Ta2V3Mn (space group R-3m), neutral V vacancy, 24-atom cell by GGA-PBEsol -> density of states within about 0.4 eV of the Fermi energy 0.856 states/eV per atom
Pt2Si (space group P31m) by SCAN -> density of states within about 0.4 eV of the Fermi energy 0.182 states/eV per atom
BiRh4ZrLi2 (space group R-3m), neutral Li-on-Zr antisite defect (Li_{Zr}), 32 atoms per supercell by r²SCAN+rVV10 -> density of states within about 0.4 eV of the Fermi energy 0.379 states/eV per atom
TaN (space group P-3m1), neutral Ta vacancy (V_{Ta}), 36 atoms per supercell by r²SCAN -> density of states within about 0.4 eV of the Fermi energy 0.300 states/eV per atom
Ru3Fe (space group Pm-3m) by r²SCAN (remark: doubtful) -> density of states within about 0.4 eV of the Fermi energy 0.855 states/eV per atom, spin polarization near E_F 12.93 %, highest spin moment of any atom 2.866 Bohr magnetons
Pt (space group Fm-3m) by PW91 -> density of states within about 0.4 eV of the Fermi energy 1.563 states/eV per atom, Voigt–Reuss–Hill shear modulus 52.46 GPa, E_Hill 147.0 GPa, elastic modulus C11 303.2 GPa, elastic modulus C12 219.5 GPa, elastic modulus C44 60.97 GPa; vs measured: shear modulus 61 GPa (fcc, commercial purity), Young's modulus 170 GPa (polycrystal, wire), C11 347 GPa (fcc), C12 250.7 GPa (cubic, single crystal), C44 76.5 GPa (fcc)
VMnO4 (space group Cmmm) by RPBE -> density of states within about 0.4 eV of the Fermi energy 0.401 states/eV per atom, spin polarization near E_F -6.41 %, highest spin moment of any atom 2.620 Bohr magnetons
rocksalt VO by PBEsol+U -> density of states within about 0.4 eV of the Fermi energy 1.141 states/eV per atom
AlAgRhRu (space group F-43m), Ru-site Fe (Fe_{Ru}), sublattice concentration 1/8 by GGA-PBEsol -> density of states within about 0.4 eV of the Fermi energy 1.079 states/eV per atom, spin polarization near E_F -8.91 %, net magnetic moment of the simulation cell (spin only) 4.204 Bohr magnetons, highest spin moment of any atom 2.989 Bohr magnetons
AlTi4C2As (space group P-6m2), neutral Al vacancy (V_{Al}), 32 atoms per supercell by r²SCAN -> density of states within about 0.4 eV of the Fermi energy 0.553 states/eV per atom
Ir2CoPdSi8 (space group Cmmm) by LDA -> density of states within about 0.4 eV of the Fermi energy 0.261 states/eV per atom
ZrScAg3Hg3 (space group Pm) by GGA-PBEsol -> density of states within about 0.4 eV of the Fermi energy 0.611 states/eV per atom, energy relative to the composition-weighted average of ZrScHg6 and ZrScAg6 in their P-6m2 forms -32.92 meV per atom
Ti6GaPb (space group P-6m2) by GGA-PBE -> density of states within about 0.4 eV of the Fermi energy 1.220 states/eV per atom
Rb2Bi3 (space group Fmmm), neutral Rb vacancy (8-fold site), 30-atom cell by GGA-PBE -> density of states within about 0.4 eV of the Fermi energy 0.431 states/eV per atom
AuSb2 (space group Pa-3) by GGA-PBE -> density of states within about 0.4 eV of the Fermi energy 0.408 states/eV per atom
MoW2C3 (space group Cm) by r²SCAN -> density of states within about 0.4 eV of the Fermi energy 0.162 states/eV per atom
TiGeSi (space group Imm2) by revPBE -> density of states within about 0.4 eV of the Fermi energy 0.550 states/eV per atom
PbMg5 (space group P-62m), Mg-site In (In_{Mg}) (next to 10 Mg and 2 Pb), sublattice concentration 1/30 by optB88-vdW -> density of states within about 0.4 eV of the Fermi energy 0.408 states/eV per atom
GeSi3C3Sn (space group P3m1) by SCAN -> density of states within about 0.4 eV of the Fermi energy 0.119 states/eV per atom
L10 VIr (space group P4/mmm), under +0.75% of biaxial strain in the (001) plane by optB88-vdW -> density of states within about 0.4 eV of the Fermi energy 1.075 states/eV per atom
CrVCSi (space group R3m), vanadium-site Ta (Ta_{V}), x_Ta = 25% by rSCAN -> density of states within about 0.4 eV of the Fermi energy 0.526 states/eV per atom, spin polarization near E_F 10.19 %, net magnetic moment of the simulation cell (spin only) 10.85 Bohr magnetons, highest spin moment of any atom 2.637 Bohr magnetons
Y2BNBr2, two-dimensional (2D) nanosheet by vdW-DF-cx -> density of states within about 0.4 eV of the Fermi energy 0.294 states/eV per atom
A15 PbNb3 (space group Pm-3n) by GGA-PBEsol -> density of states within about 0.4 eV of the Fermi energy 1.178 states/eV per atom
MoReP2As2 (space group P1) by GGA-PBEsol -> density of states within about 0.4 eV of the Fermi energy 0.292 states/eV per atom